DFT results

* hexagonal La2O3 in P-3m1, #164, Si–H complex (Si_La–H_i), lowest-energy configuration for each charge state: HSE06 (remark: not checked against measurements) change in formation energy at a hydrostatic volume change of -1.5% (charge +2, Fermi level at the valence band top) 25 meV, change in formation energy at a hydrostatic volume change of +1.5% (charge +2, Fermi level at the valence band top) -41 meV, change in formation energy at -2% biaxial strain in the (001) plane (charge +2, Fermi level at the valence band top) -455 meV, change in formation energy at +2% biaxial strain in the (001) plane (charge +2, Fermi level at the valence band top) 429 meV, change in formation energy at -1% strain under uniaxial stress along [100] in the most favourable orientation (charge +2, Fermi level at the valence band top) 2 meV, change in formation energy at +1% strain under uniaxial stress along [100] in the most favourable orientation (charge +2, Fermi level at the valence band top) 14 meV
* c-BN, N antisite on the B site (NB), lowest-energy configuration for each charge state: HSE06 (remark: not checked against measurements) change in formation energy at a hydrostatic volume change of -1.5% (charge 0) 66 meV, change in formation energy at a hydrostatic volume change of +1.5% (charge 0) -67 meV, change in formation energy at -2% biaxial strain in the (001) plane in the most favourable orientation (charge 0) 120 meV, change in formation energy at +2% biaxial strain in the (001) plane in the most favourable orientation (charge 0) -156 meV, change in formation energy at -1% strain under uniaxial stress along [110] in the most favourable orientation (charge 0) -66 meV, change in formation energy at +1% strain under uniaxial stress along [110] in the most favourable orientation (charge 0) -139 meV
* monoclinic HfO2, Si–O complex (Si_Hf–O_i), lowest-energy configuration for each charge state: HSE06 (remark: not checked against measurements) change in formation energy at a hydrostatic volume change of -1.5% (charge 0) 111 meV, change in formation energy at a hydrostatic volume change of +1.5% (charge 0) -97 meV, change in formation energy at -2% biaxial strain in the (001) plane (charge 0) -155 meV, change in formation energy at +2% biaxial strain in the (001) plane (charge 0) -58 meV, change in formation energy at -1% strain under uniaxial stress along [100] (charge 0) -27 meV, change in formation energy at +1% strain under uniaxial stress along [100] (charge 0) 32 meV
* diamond cubic Si in Fd-3m, interstitial Os, in its lowest form at each charge: HSE06 change in formation energy at a hydrostatic volume change of -1.5% (charge 0) 13 meV, change in formation energy at a hydrostatic volume change of +1.5% (charge 0) -11 meV, change in formation energy at -2% biaxial strain in the (001) plane in the most favourable orientation (charge 0) 8 meV, change in formation energy at +2% biaxial strain in the (001) plane in the most favourable orientation (charge 0) -30 meV, change in formation energy at -1% strain under uniaxial stress along [110] in the most favourable orientation (charge 0) 3 meV, change in formation energy at +1% strain under uniaxial stress along [110] in the most favourable orientation (charge 0) -7 meV
* CaF2-type NiSi2, Co-on-Ni substitution (CoNi): PBEsol (remark: not checked against measurements) change in formation energy at a hydrostatic volume change of -1.5% -48 meV, change in formation energy at a hydrostatic volume change of +1.5% 47 meV, change in formation energy at -2% biaxial strain in the (001) plane -31 meV, change in formation energy at +2% biaxial strain in the (001) plane 47 meV, change in formation energy at -1% strain under uniaxial stress along [100] -4 meV, change in formation energy at +1% strain under uniaxial stress along [100] 7 meV
* bixbyite Y2O3, Zr-on-Y substitution (ZrY), lowest-energy configuration for each charge state: HSE06 (remark: the supercell may bias an open shell's anisotropy; not checked against measurements) change in formation energy at a hydrostatic volume change of -1.5% (charge 0) -69 meV, change in formation energy at a hydrostatic volume change of +1.5% (charge 0) 67 meV, change in formation energy at -2% biaxial strain in the (001) plane in the most favourable orientation (charge 0) -86 meV, change in formation energy at +2% biaxial strain in the (001) plane in the most favourable orientation (charge 0) 98 meV, change in formation energy at -1% strain under uniaxial stress along [110] in the most favourable orientation (charge 0) -31 meV, change in formation energy at +1% strain under uniaxial stress along [110] in the most favourable orientation (charge 0) 8 meV
* diamond (C), B–Si complex (BC–SiC), lowest-energy configuration for each charge state: HSE06 (remark: the pair may not be bound) change in formation energy at a hydrostatic volume change of -1.5% (charge -1, Fermi level at the valence band top) 473 meV, change in formation energy at a hydrostatic volume change of +1.5% (charge -1, Fermi level at the valence band top) -465 meV, change in formation energy at -2% biaxial strain in the (001) plane in the most favourable orientation (charge -1, Fermi level at the valence band top) 969 meV, change in formation energy at +2% biaxial strain in the (001) plane in the most favourable orientation (charge -1, Fermi level at the valence band top) -1339 meV, change in formation energy at -1% strain under uniaxial stress along [110] in the most favourable orientation (charge -1, Fermi level at the valence band top) 218 meV, change in formation energy at +1% strain under uniaxial stress along [110] in the most favourable orientation (charge -1, Fermi level at the valence band top) -336 meV
* α-quartz SiO2 in P3221, F on O's site next to a vacancy of O, in its lowest form at each charge: HSE06 (remark: the supercell may bias an open shell's anisotropy; not checked against measurements) change in formation energy at a hydrostatic volume change of -1.5% (charge 0) -5 meV, change in formation energy at a hydrostatic volume change of +1.5% (charge 0) 9 meV, change in formation energy at -2% biaxial strain in the (001) plane (charge 0) -3 meV, change in formation energy at +2% biaxial strain in the (001) plane (charge 0) 25 meV, change in formation energy at -1% strain under uniaxial stress along [100] in the most favourable orientation (charge 0) -35 meV, change in formation energy at +1% strain under uniaxial stress along [100] in the most favourable orientation (charge 0) -17 meV
* rock-salt TiC in Fm-3m, S on Ti's site: PBEsol (remark: not checked against measurements) change in formation energy at a hydrostatic volume change of -1.5% 47 meV, change in formation energy at a hydrostatic volume change of +1.5% -53 meV, change in formation energy at -2% biaxial strain in the (001) plane 87 meV, change in formation energy at +2% biaxial strain in the (001) plane -118 meV, change in formation energy at -1% strain under uniaxial stress along [100] 20 meV, change in formation energy at +1% strain under uniaxial stress along [100] -22 meV
* InGaZnO4 in P2/m, Co on Ga's site, with its cations ordered, in its lowest form at each charge: HSE06 (remark: the spin is unsure; the supercell may bias an open shell's anisotropy; not checked against measurements) change in formation energy at a hydrostatic volume change of -1.5% (charge +1, Fermi level at the valence band top) -10 meV, change in formation energy at a hydrostatic volume change of +1.5% (charge +1, Fermi level at the valence band top) 9 meV, change in formation energy at -2% biaxial strain in the (001) plane (charge +1, Fermi level at the valence band top) 13 meV, change in formation energy at +2% biaxial strain in the (001) plane (charge +1, Fermi level at the valence band top) -15 meV, change in formation energy at -1% strain under uniaxial stress along [100] (charge +1, Fermi level at the valence band top) 13 meV, change in formation energy at +1% strain under uniaxial stress along [100] (charge +1, Fermi level at the valence band top) -15 meV
* beta-Si3N4, Zn-on-Si substitution (ZnSi), lowest-energy configuration for each charge state: HSE06 (remark: not checked against measurements) change in formation energy at a hydrostatic volume change of -1.5% (charge -2, Fermi level at the valence band top) 226 meV, change in formation energy at a hydrostatic volume change of +1.5% (charge -2, Fermi level at the valence band top) -227 meV, change in formation energy at -2% biaxial strain in the (001) plane (charge -2, Fermi level at the valence band top) 388 meV, change in formation energy at +2% biaxial strain in the (001) plane (charge -2, Fermi level at the valence band top) -441 meV, change in formation energy at -1% strain under uniaxial stress along [100] in the most favourable orientation (charge -2, Fermi level at the valence band top) 13 meV, change in formation energy at +1% strain under uniaxial stress along [100] in the most favourable orientation (charge -2, Fermi level at the valence band top) -92 meV
* Cu2O in Pn-3m, Zn on Cu's site, in its lowest form at each charge: HSE06 (remark: the supercell may bias an open shell's anisotropy; not checked against measurements) change in formation energy at a hydrostatic volume change of -1.5% (charge 0) 37 meV, change in formation energy at a hydrostatic volume change of +1.5% (charge 0) -41 meV, change in formation energy at -2% biaxial strain in the (001) plane in the most favourable orientation (charge 0) -10 meV, change in formation energy at +2% biaxial strain in the (001) plane in the most favourable orientation (charge 0) -43 meV, change in formation energy at -1% strain under uniaxial stress along [110] in the most favourable orientation (charge 0) -6 meV, change in formation energy at +1% strain under uniaxial stress along [110] in the most favourable orientation (charge 0) -12 meV
* β-Ga2O3 in C2/m, #12, N–Si complex (NO–SiGa), lowest-energy configuration for each charge state: HSE06 (remark: the pair may not be bound; the supercell may bias an open shell's anisotropy; not checked against measurements) change in formation energy at a hydrostatic volume change of -1.5% (charge +1, Fermi level at the valence band top) -45 meV, change in formation energy at a hydrostatic volume change of +1.5% (charge +1, Fermi level at the valence band top) 42 meV, change in formation energy at -2% biaxial strain in the (001) plane (charge +1, Fermi level at the valence band top) 0 meV, change in formation energy at +2% biaxial strain in the (001) plane (charge +1, Fermi level at the valence band top) 88 meV, change in formation energy at -1% strain under uniaxial stress along [100] (charge +1, Fermi level at the valence band top) 5 meV, change in formation energy at +1% strain under uniaxial stress along [100] (charge +1, Fermi level at the valence band top) -5 meV
* GaAs, C-on-As substitution (CAs), lowest-energy configuration for each charge state: HSE06 change in formation energy at a hydrostatic volume change of -1.5% (charge -1, Fermi level at the valence band top) -194 meV, change in formation energy at a hydrostatic volume change of +1.5% (charge -1, Fermi level at the valence band top) 185 meV, change in formation energy at -2% biaxial strain in the (001) plane (charge -1, Fermi level at the valence band top) -382 meV, change in formation energy at +2% biaxial strain in the (001) plane (charge -1, Fermi level at the valence band top) 141 meV, change in formation energy at -1% strain under uniaxial stress along [110] (charge -1, Fermi level at the valence band top) -132 meV, change in formation energy at +1% strain under uniaxial stress along [110] (charge -1, Fermi level at the valence band top) 36 meV
* bixbyite In2O3, Be-on-In substitution (BeIn), lowest-energy configuration for each charge state: HSE06 (remark: not checked against measurements) change in formation energy at a hydrostatic volume change of -1.5% (charge -1, Fermi level at the valence band top) -100 meV, change in formation energy at a hydrostatic volume change of +1.5% (charge -1, Fermi level at the valence band top) 85 meV, change in formation energy at -2% biaxial strain in the (001) plane in the most favourable orientation (charge -1, Fermi level at the valence band top) -256 meV, change in formation energy at +2% biaxial strain in the (001) plane in the most favourable orientation (charge -1, Fermi level at the valence band top) 18 meV, change in formation energy at -1% strain under uniaxial stress along [110] in the most favourable orientation (charge -1, Fermi level at the valence band top) -98 meV, change in formation energy at +1% strain under uniaxial stress along [110] in the most favourable orientation (charge -1, Fermi level at the valence band top) -34 meV
* CaF2-type CoSi2, Cr-on-Co substitution (CrCo): PBEsol (remark: not checked against measurements) change in formation energy at a hydrostatic volume change of -1.5% 91 meV, change in formation energy at a hydrostatic volume change of +1.5% -90 meV, change in formation energy at +2% biaxial strain in the (001) plane in the most favourable orientation -313 meV, change in formation energy at -1% strain under uniaxial stress along [100] in the most favourable orientation -57 meV
* GaN, Si-on-Ga substitution (SiGa), lowest-energy configuration for each charge state: HSE06 (remark: not checked against measurements) change in formation energy at a hydrostatic volume change of -1.5% (charge +1, Fermi level at the valence band top) -98 meV, change in formation energy at a hydrostatic volume change of +1.5% (charge +1, Fermi level at the valence band top) 95 meV, change in formation energy at -2% biaxial strain in the (001) plane (charge +1, Fermi level at the valence band top) -135 meV, change in formation energy at +2% biaxial strain in the (001) plane (charge +1, Fermi level at the valence band top) 269 meV, change in formation energy at -1% strain under uniaxial stress along [100] (charge +1, Fermi level at the valence band top) 15 meV, change in formation energy at +1% strain under uniaxial stress along [100] (charge +1, Fermi level at the valence band top) 59 meV
* θ-CuAl2 in I4/mcm, In on Cu's site: PBEsol (remark: not checked against measurements) change in formation energy at a hydrostatic volume change of -1.5% 180 meV, change in formation energy at a hydrostatic volume change of +1.5% -174 meV, change in formation energy at -2% biaxial strain in the (001) plane 288 meV, change in formation energy at +2% biaxial strain in the (001) plane -221 meV, change in formation energy at -1% strain under uniaxial stress along [100] 42 meV, change in formation energy at +1% strain under uniaxial stress along [100] -35 meV
* 3C-SiC, Fe-on-Si substitution (FeSi), lowest-energy configuration for each charge state: HSE06 (remark: not checked against measurements) change in formation energy at a hydrostatic volume change of -1.5% (charge -1, Fermi level at the valence band top) 102 meV, change in formation energy at a hydrostatic volume change of +1.5% (charge -1, Fermi level at the valence band top) -102 meV, change in formation energy at -2% biaxial strain in the (001) plane in the most favourable orientation (charge -1, Fermi level at the valence band top) 77 meV, change in formation energy at +2% biaxial strain in the (001) plane in the most favourable orientation (charge -1, Fermi level at the valence band top) -346 meV, change in formation energy at -1% strain under uniaxial stress along [110] in the most favourable orientation (charge -1, Fermi level at the valence band top) -25 meV, change in formation energy at +1% strain under uniaxial stress along [110] in the most favourable orientation (charge -1, Fermi level at the valence band top) -91 meV
* C54 TiSi2 in Fddd, #70, S-on-Si substitution (SSi): PBEsol (remark: not checked against measurements) change in formation energy at a hydrostatic volume change of -1.5% -22 meV, change in formation energy at a hydrostatic volume change of +1.5% 20 meV, change in formation energy at -2% biaxial strain in the (001) plane -62 meV, change in formation energy at +2% biaxial strain in the (001) plane 15 meV, change in formation energy at -1% strain under uniaxial stress along [100] -11 meV, change in formation energy at +1% strain under uniaxial stress along [100] 7 meV
* AlN, Mo-on-Al substitution (MoAl), lowest-energy configuration for each charge state: HSE06 (remark: not checked against measurements) change in formation energy at a hydrostatic volume change of -1.5% (charge -1, Fermi level at the valence band top) 184 meV, change in formation energy at a hydrostatic volume change of +1.5% (charge -1, Fermi level at the valence band top) -180 meV, change in formation energy at -2% biaxial strain in the (001) plane (charge -1, Fermi level at the valence band top) 587 meV, change in formation energy at +2% biaxial strain in the (001) plane (charge -1, Fermi level at the valence band top) -693 meV, change in formation energy at -1% strain under uniaxial stress along [100] in the most favourable orientation (charge -1, Fermi level at the valence band top) 103 meV, change in formation energy at +1% strain under uniaxial stress along [100] in the most favourable orientation (charge -1, Fermi level at the valence band top) -134 meV
* rock-salt TaC, vacant C site (VC): PBEsol (remark: not checked against measurements) change in formation energy at a hydrostatic volume change of -1.5% -55 meV, change in formation energy at a hydrostatic volume change of +1.5% 41 meV, change in formation energy at -2% biaxial strain in the (001) plane -184 meV, change in formation energy at +2% biaxial strain in the (001) plane 43 meV, change in formation energy at -1% strain under uniaxial stress along [100] -30 meV, change in formation energy at +1% strain under uniaxial stress along [100] 15 meV
* wurtzite BeO, Li-on-Be substitution (LiBe), lowest-energy configuration for each charge state: HSE06 (remark: not checked against measurements) change in formation energy at a hydrostatic volume change of -1.5% (charge -1, Fermi level at the valence band top) 110 meV, change in formation energy at a hydrostatic volume change of +1.5% (charge -1, Fermi level at the valence band top) -110 meV, change in formation energy at -2% biaxial strain in the (001) plane (charge -1, Fermi level at the valence band top) 237 meV, change in formation energy at +2% biaxial strain in the (001) plane (charge -1, Fermi level at the valence band top) -365 meV, change in formation energy at -1% strain under uniaxial stress along [100] in the most favourable orientation (charge -1, Fermi level at the valence band top) 51 meV, change in formation energy at +1% strain under uniaxial stress along [100] in the most favourable orientation (charge -1, Fermi level at the valence band top) -70 meV
* baddeleyite (ZrO2), Ga-on-Zr substitution (GaZr), lowest-energy configuration for each charge state: HSE06 (remark: not checked against measurements) change in formation energy at a hydrostatic volume change of -1.5% (charge -1, Fermi level at the valence band top) -34 meV, change in formation energy at a hydrostatic volume change of +1.5% (charge -1, Fermi level at the valence band top) 45 meV, change in formation energy at -2% biaxial strain in the (001) plane (charge -1, Fermi level at the valence band top) -159 meV, change in formation energy at +2% biaxial strain in the (001) plane (charge -1, Fermi level at the valence band top) 129 meV, change in formation energy at -1% strain under uniaxial stress along [100] (charge -1, Fermi level at the valence band top) 16 meV, change in formation energy at +1% strain under uniaxial stress along [100] (charge -1, Fermi level at the valence band top) -13 meV
* MgO, Co-on-Mg substitution (CoMg), lowest-energy configuration for each charge state: HSE06 (remark: the supercell may bias an open shell's anisotropy; a doubtful electronic state; not checked against measurements) change in formation energy at a hydrostatic volume change of -1.5% (charge 0) 11 meV, change in formation energy at a hydrostatic volume change of +1.5% (charge 0) -10 meV, change in formation energy at -2% biaxial strain in the (001) plane (charge 0) 20 meV, change in formation energy at +2% biaxial strain in the (001) plane (charge 0) -19 meV, change in formation energy at -1% strain under uniaxial stress along [110] (charge 0) 5 meV, change in formation energy at +1% strain under uniaxial stress along [110] (charge 0) -6 meV
* TiN, Sn-on-Ti substitution (SnTi): PBEsol (remark: not checked against measurements) change in formation energy at a hydrostatic volume change of -1.5% 199 meV, change in formation energy at a hydrostatic volume change of +1.5% -195 meV, change in formation energy at -2% biaxial strain in the (001) plane 421 meV, change in formation energy at +2% biaxial strain in the (001) plane -420 meV, change in formation energy at -1% strain under uniaxial stress along [100] 87 meV, change in formation energy at +1% strain under uniaxial stress along [100] -88 meV
* bcc Fe in Im-3m, Sb on Fe's site: RPBE (remark: this method missed its lab check) change in formation energy at a hydrostatic volume change of -1.5% 187 meV, change in formation energy at a hydrostatic volume change of +1.5% -190 meV, change in formation energy at -2% biaxial strain in the (110) plane 308 meV, change in formation energy at +2% biaxial strain in the (110) plane -262 meV, change in formation energy at -1% strain under uniaxial stress along [100] 38 meV, change in formation energy at +1% strain under uniaxial stress along [100] -38 meV
* rutile SnO2 in P4_2/mnm, #136, N–vacancy complex (NO–VO), lowest-energy configuration for each charge state: HSE06 (remark: not checked against measurements) change in formation energy at a hydrostatic volume change of -1.5% (charge +1, Fermi level at the valence band top) 55 meV, change in formation energy at a hydrostatic volume change of +1.5% (charge +1, Fermi level at the valence band top) -66 meV, change in formation energy at -2% biaxial strain in the (001) plane (charge +1, Fermi level at the valence band top) 3 meV, change in formation energy at +2% biaxial strain in the (001) plane (charge +1, Fermi level at the valence band top) -88 meV, change in formation energy at -1% strain under uniaxial stress along [100] (charge +1, Fermi level at the valence band top) 1 meV, change in formation energy at +1% strain under uniaxial stress along [100] (charge +1, Fermi level at the valence band top) -12 meV
* anatase TiO2 in I41/amd, Cu on Ti's site, in its lowest form at each charge: HSE06 (remark: the supercell may bias an open shell's anisotropy; not checked against measurements) change in formation energy at a hydrostatic volume change of -1.5% (charge -2, Fermi level at the valence band top) 59 meV, change in formation energy at -2% biaxial strain in the (001) plane (charge -2, Fermi level at the valence band top) 197 meV, change in formation energy at -1% strain under uniaxial stress along [100] (charge -2, Fermi level at the valence band top) 45 meV
* ZnO, Sb-on-Zn substitution (SbZn), lowest-energy configuration for each charge state: HSE06 (remark: not checked against measurements) change in formation energy at a hydrostatic volume change of -1.5% (charge +1, Fermi level at the valence band top) 157 meV, change in formation energy at a hydrostatic volume change of +1.5% (charge +1, Fermi level at the valence band top) -155 meV, change in formation energy at -1% strain under uniaxial stress along [100] in the most favourable orientation (charge +1, Fermi level at the valence band top) 29 meV, change in formation energy at +1% strain under uniaxial stress along [100] in the most favourable orientation (charge +1, Fermi level at the valence band top) -49 meV
* zinc-blende ZnS in F-43m, N on S's site, in its lowest form at each charge: HSE06 (remark: not checked against measurements) change in formation energy at a hydrostatic volume change of -1.5% (charge -1, Fermi level at the valence band top) -143 meV, change in formation energy at a hydrostatic volume change of +1.5% (charge -1, Fermi level at the valence band top) 136 meV, change in formation energy at -2% biaxial strain in the (001) plane in the most favourable orientation (charge -1, Fermi level at the valence band top) -214 meV, change in formation energy at +2% biaxial strain in the (001) plane in the most favourable orientation (charge -1, Fermi level at the valence band top) 55 meV, change in formation energy at -1% strain under uniaxial stress along [110] in the most favourable orientation (charge -1, Fermi level at the valence band top) -81 meV, change in formation energy at +1% strain under uniaxial stress along [110] in the most favourable orientation (charge -1, Fermi level at the valence band top) 13 meV
* HfZrO4 in Pc, #7, Au-on-Hf substitution (AuHf), chemically ordered alloy, most stable configuration at every charge state: HSE06 (remark: the supercell may bias an open shell's anisotropy; not checked against measurements) change in formation energy at a hydrostatic volume change of -1.5% (charge 0) 26 meV, change in formation energy at a hydrostatic volume change of +1.5% (charge 0) -29 meV, change in formation energy at -2% biaxial strain in the (001) plane (charge 0) -56 meV, change in formation energy at +2% biaxial strain in the (001) plane (charge 0) 8 meV, change in formation energy at -1% strain under uniaxial stress along [100] (charge 0) 16 meV, change in formation energy at +1% strain under uniaxial stress along [100] (charge 0) -19 meV